[DFT (LDA)] Fe3Ni2, (110) film, about 8 Å thick ({321} on the underlying cubic axes), with Mn for the outermost Fe: mean density of states in a window of roughly ±0.2 eV centred on EF = 1.417 states/eV per atom, electron spin polarization in an energy window around EF = -27.75 %, largest single-site spin moment (m_max) = 3.019 Bohr magnetons
[SCAN] Y2AlSi2 (space group Immm), In atom occupying an Al lattice site, 25% In substitution: mean density of states in a window of roughly ±0.4 eV centred on EF = 0.387 states/eV per atom
[DFT-PBEsol] (001)-oriented rocksalt lead selenide surface, 9.2-Å-thick slab: E_surf = 0.30 J/m2
[DFT (LDA)] stishovite (SiO2) (space group P42/mnm), (100) surface, 12.7 Å film: E_vac − E_VBM = 9.02 eV; vs experiment: SiO2 (amorphous): ionisation energy = 9.4 eV
[DFT (LDA)] SnGeS2Se2 (space group Pm), nanosheet, 3L (remark: doubtful): E_vac − E_VBM = 5.79 eV
[optB88-vdW] (110)-oriented half-Heusler LuPtBi surface (space group F-43m), 11.8-Å-thick slab: computed energy gap = 0.00 eV
[PET-OMat-S (machine-learned potential)] Mo2SeTe3 (space group P2_1/m), neutral Se vacancy, 24-site supercell, all Δμ = 0 relative to the elemental phases (remark: doubtful: it includes the strain energy of another functional's geometry): E_f = 2.80 eV
[DFT (LDA)] C2As2Te (space group P-3m1), sheet, 2 layers: vacuum work function = 4.72 eV
[DFT-PBEsol] Ga2AlSbAs2 (space group Cm) (remark: doubtful: the gap is so narrow that the bands may be inverted): orientationally averaged effective hole mass (harmonic average) = 0.074 m_e
[PBE+D3(BJ)] MoSSe (space group Pm), nanosheet, 2L: mean nearest-neighbour (NN) spacing = 2.443 angstrom, thickness between the outermost atoms = 9.561 angstrom, average layer-to-layer distance = 6.186 angstrom
[PET-MAD-S 1.6 (machine-learned potential)] Ge4STe3 (space group Cm), neutral Ge antisite on the S site, 32-site supercell, all Δμ = 0 relative to the elemental phases: E_f = 1.43 eV
[PBEsol+D3] tetradymite-type Sb2SeTe2 (space group R-3m), nanosheet, 2L: E_vac − E_VBM = 4.82 eV